CuSeS [#29], biaxially strained by +3% in the (001) plane, cell otherwise fixed by GGA-PBE → mean nearest-neighbour (NN) spacing 2.305 Å, distance from selenium to the closest atom in its first coordination shell 2.219 Å, largest Se–ligand distance in the first coordination shell 2.219 Å
ordered Ge0.125Si0.875 [#146], biaxially strained by +2.4% in the (0001) plane, cell otherwise fixed by optB88-vdW → mean density of states in a window of roughly ±0.2 eV centred on E_F 0.086 states/eV per atom